Relaxed structures from a DFT study of the gas-phase ligand exchange Pt(CH3)3Cp + AlCl3 → Pt(CH3)3Cl + AlCpCl2

They can include metastable forms and fragments. Learned potentials proposed many of the starting structures.

An intermediate (1 Al, 8 C, 3 Cl, 14 H and 1 Pt atoms, singlet), relaxed in ωB97X-D3(BJ):
27
pbc="F F F"
Pt -0.7 0.073 -0.523
C -1.031 1.998 0.028
H -2.077 2.279 -0.155
H -0.376 2.684 -0.527
H -0.815 2.066 1.104
C -0.101 0.737 -2.335
H -0.049 -0.128 -3.013
H -0.79 1.484 -2.752
H 0.899 1.189 -2.242
C -2.606 0.042 -1.22
H -2.735 -0.882 -1.8
H -3.288 0.035 -0.358
H -2.819 0.911 -1.855
C 1.655 0.74 0.578
H 1.647 1.693 0.049
C 1.699 0.584 2.015
H 1.589 1.395 2.736
C 1.875 -0.743 2.309
H 1.94 -1.179 3.309
C 1.859 -1.52 1.065
H 2.52 -2.389 0.939
C 1.781 -0.513 -0.008
H 1.961 -0.726 -1.062
Al 0.033 -2.341 1.035
Cl -1.422 -0.859 1.717
Cl -0.509 -2.459 -1.086
Cl -0.139 -4.171 2.052

The reactants' complex (1 Al, 8 C, 3 Cl, 14 H and 1 Pt atoms, singlet), relaxed in ωB97X-D3(BJ):
27
pbc="F F F"
Pt 0.802 -0.024 -0.197
C 2.079 1.21 0.804
H 3.118 0.858 0.781
H 1.745 1.263 1.853
H 2.032 2.214 0.357
C 2.166 0.066 -1.702
H 3.192 -0.089 -1.346
H 1.915 -0.716 -2.434
H 2.092 1.057 -2.173
C 1.913 -1.589 0.491
H 1.496 -1.894 1.463
H 2.973 -1.333 0.626
H 1.836 -2.428 -0.217
C -1.293 -1.084 -0.133
H -1.395 -2.146 0.084
C -1.337 -0.021 0.859
H -1.183 -0.154 1.935
C -1.158 1.227 0.133
H -1.139 2.217 0.587
C -1.095 0.934 -1.238
H -1.042 1.664 -2.044
C -1.179 -0.497 -1.403
H -1.2 -1.027 -2.354
Al -3.5 0.064 1.226
Cl -3.803 -1.82 2.131
Cl -4.443 0.339 -0.634
Cl -3.593 1.709 2.547
